DFT results

According to vdW-DF-C09, boron substituting for carbon (B_C) in MgK2C2O6 (R-3m) (1/8 substitution) has a computed largest energy gap near the Fermi level of 4.033 eV and a computed highest occupied to lowest unoccupied eigenvalue gap of 0.000 eV.

According to HSE06 hybrid DFT, AlGa2PSb2 (P1) has a computed largest energy gap near the Fermi level of 0.917 eV and a computed highest occupied to lowest unoccupied eigenvalue gap of 0.917 eV.

According to HSE06 hybrid DFT, a neutral vacant carbon site (Va_C) (next to 6 V) in V2Zr3C5 (R-3m) (simulation box of 40 atoms) has an average DOS within approximately ±0.4 eV of the Fermi level of 0.219 states/eV per atom.

At the DFT (PBEsol) level, the (11-20) surface of Ta3Ru4Al (R-3m) (8.7 Å film) shows an average DOS within approximately ±0.2 eV of the Fermi level of 0.568 states/eV per atom.

At the BEEF-vdW level, a neutral vanadium antisite on the niobium site in WVNb2 (P4/mmm) (simulation box of 32 atoms) (remark: not the ground state; doubtful) shows an average DOS within approximately ±0.4 eV of the Fermi level of 1.266 states/eV per atom.

According to rVV10, a neutral vanadium antisite on the molybdenum site in VMoSe4 (P-6m2) (simulation box of 24 atoms) has an average DOS within approximately ±0.4 eV of the Fermi level of 0.422 states/eV per atom, a near-EF spin polarization of -13.85 %, a total magnetic moment per cell of 3.731 Bohr magnetons and a maximum local spin moment of 0.893 Bohr magnetons.

At the r2SCAN meta-GGA level, a (100)-cut slab of MoW3C4 (~7 Å slab cut parallel to {11-20} of the hexagonal parent structure, with V occupying the outermost Mo sites) shows a computed band gap of 0.00 eV.

According to r²SCAN+D3(BJ), the (100) surface of RbMgSb (P4/nmm) (21.8 Å film) has a conduction band minimum below the vacuum level of 2.17 eV.

According to DFT (PBEsol), lithium substituting for niobium (Li_Nb) in AlRu2Nb (Fm-3m) (1/8 substitution) has an average DOS within approximately ±0.4 eV of the Fermi level of 0.446 states/eV per atom.

According to r²SCAN+D4, a neutral fluorine interstitial (F_i) in In4As3Sb (Pmm2) (pure-element reservoirs, 32-atom supercell) has a ΔEf of -2.71 eV.

According to PET-OMAD-S (machine-learned potential), AlIn2As3 (C222_1) has a bulk modulus B of 57 GPa.

According to DFT (PBEsol), bromine substituting for oxygen (Br_O) in tetragonal spinel Rh2NiO4 (1/16 substitution) has an average DOS within approximately ±0.4 eV of the Fermi level of 0.548 states/eV per atom, a near-EF spin polarization of -65.53 %, a total magnetic moment per cell of 7 Bohr magnetons and a maximum local spin moment of 1.247 Bohr magnetons.

According to HSE06 hybrid DFT, ZnCd2SeTe2(010) (Cmc2_1) (3.8 Å thick film) has a computed band gap of 2.70 eV.

At the DFT (PBEsol) level, YLaCa2 (P4mm) shows a heat of formation of 0.05 eV/atom.

At the r²SCAN+D3(BJ) level, VCl2I (Amm2) shows a near-EF spin polarization of 98.08 % and a maximum local spin moment of 1.874 Bohr magnetons.

At the r2SCAN meta-GGA level, Tl2PdBrCl5 (I4mm) (remark: doubtful: the cell and its end members may not have kept one structure) shows a PdTl2Cl6–PdTl2Br6 mixing energy (Fm-3m endmembers as reference) of 1.863 meV atom⁻¹.